DFT results

r²SCAN+rVV10 predicts that the reaction In* + F* + Sn(acac)2(g) → In(acac)* + SnF(acac)(g) at a top In atom (originally bonded to 6 F) on (01-12) InF3 (A = 1.17 nm² per surface cell) (remark: not checked against measurements) has a reaction energy of the ligand's uptake of -0.64 eV. HSE06-D3(BJ)//r²SCAN+rVV10 predicts that the reaction Ga(hfac)2* + F* + Hhfac(g) → Ga(hfac)3* + HF(g) at the added Ga atom (originally bonded to 6 F) on GaF3(01-12) with one added GaF3 unit (A = 2.01 nm² per surface cell) (remark: not checked against measurements; a state may be metastable) has a reaction energy of the ligand's uptake of 0.52 eV. HSE06-D3(BJ)//r²SCAN+rVV10 gives the reaction HfBr3* + F* + HBr(g) → HfBr4* + HF(g) at a top Hf atom (originally bonded to 5 F and 1 O) on amorphous HfO2 with 6.7 F per nm² (1.19 nm² cell) (remark: not checked against measurements; a state may be metastable; one patch of a glass that a learned potential made; the surface is metastable, as it has a lower form) a reaction energy of the ligand's uptake of -0.03 eV. HSE06-D3(BJ)//r²SCAN+rVV10 gives the reaction Cr* + CH3SH(g) → Cr(SCH3)* + H* (on O) at a top Cr atom (originally bonded to 5 O) on bare Cr2O3(01-12) (1.32 nm² cell) (remark: not checked against measurements) a reaction energy of the ligand's uptake of -1.64 eV. RPBE//r²SCAN+rVV10 gives the reaction GaCl3(NH3)* + NH3(g) → GaCl3(NH3)2* at a top Ga atom (originally bonded to 3 O) on bare β-Ga2O3(010) (1.37 nm² cell) (remark: not checked against measurements; a state may be metastable; the surface is metastable, as it has a lower form) a reaction energy of the ligand's uptake of -0.37 eV. r²SCAN+rVV10 predicts that the reaction Al* + F* + CH3SH(g) → Al(SCH3)* + HF(g) at a top Al atom (originally bonded to 5 F) on 5-coordinate surface site on α-AlF3(01-12) (A = 1.92 nm² per surface cell) (remark: not checked against measurements) has a reaction energy of the ligand's uptake of 0.73 eV. HSE06-D3(BJ)//r²SCAN+rVV10 gives the reaction Al* + pyridine(g) → Al(py)* (py = pyridine) at a top Al atom (originally bonded to 4 F and 2 O) on amorphous AlOF (in a rebuilt form of the surface, 1.39 nm² cell) (remark: not checked against measurements; a state may be metastable; one site of one small amorphous model) a reaction energy of the ligand's uptake of -1.42 eV. r²SCAN+rVV10 gives the reaction Cu* + Hacac(g) → Cu(acac)* + 0.5 H2(g) at the added Cu atom (originally bonded to 3 Cu) on Cu(111) with an adatom (1.37 nm² cell) (remark: not checked against measurements) a reaction energy of the ligand's uptake of -1.20 eV. ωB97M-V//r²SCAN+rVV10 predicts that the reaction Ni* + N2H4(g) → Ni(N2H4)* at a top Ni atom (originally bonded to 5 Cl) on (10-14) NiCl2 (A = 1.44 nm² per surface cell) (remark: not checked against measurements) has a reaction energy of the ligand's uptake of -1.34 eV. r²SCAN+rVV10 predicts that the reaction Rh* + HCOOH(g) → Rh(HCOO)* + 0.5 H2(g) at the added Rh atom (originally bonded to 3 Rh) on Rh(111) with an adatom (A = 1.55 nm² per surface cell) (remark: not checked against measurements; its electronic state is in doubt; r2SCAN+rVV10's magnetism here may be an artefact) has a reaction energy of the ligand's uptake of -1.41 eV. ωB97M-V//r²SCAN+rVV10 gives the reaction Zn* + THF(g) → Zn(THF)* at a top Zn atom (originally bonded to 4 F and 1 O) on fluorinated (10-10)-oriented wurtzite ZnO, fluorine areal density 11.9×10¹⁴ cm⁻² (A = 1.34 nm² per surface cell) (remark: not checked against measurements; the surface is metastable, as it has a lower form) a reaction energy of the ligand's uptake of -1.08 eV. r²SCAN+rVV10 predicts that the reaction Zr* + F* + SiI4(g) → ZrI* + SiFI3(g) at a top Zr atom (originally bonded to 6 F) on β-ZrF4 (-111) surface (A = 1.80 nm² per surface cell) (remark: not checked against measurements) has a reaction energy of the ligand's uptake of -0.17 eV.